- K₂MoH₇ (potassium molybdenum hydride) (C2/c): DFT-r2SCAN modulus of elasticity in shear 25.8 GPa, modulus of elasticity in tension 63.6 GPa, Poisson's coefficient ν 0.23, crystallographic density D_x 2.74 g/cm³, incompressibility K 38.9 GPa, universal elastic anisotropy (A_U) 0.62
- YAg₃Cl₆ (yttrium silver chloride) (R-3): r²SCAN+rVV10 volume per atom 24.6 Å3/atom
- CoSc₇Br₁₂ (cobalt scandium bromide) (R-3): DFT-HSE06 computed band gap E_g 0.65 eV
- CuZnF₅ (copper zinc fluoride) (P2₁/c): r²SCAN shifted to the HSE06 gap long-wavelength refractive index 1.80, high-frequency dielectric constant ε_∞ 3.25, refractive index at 589 nm 1.90, long-wavelength Δn 0.045, birefringence at a wavelength of 589 nm 0.057, ν_d 10